Computed values

gaseous SbH2(SiMe3)
functional: PBE0-D3(BJ)
dipole moment: 1.57 D
HOMO energy: -6.61 eV
theoretical HOMO-LUMO gap: 6.17 eV
zero-point energy: 327.0 kJ/mol
standard entropy at 298 K: 415 J/(mol K)
harmonic wavenumber of the strongest infrared band: 861 cm-1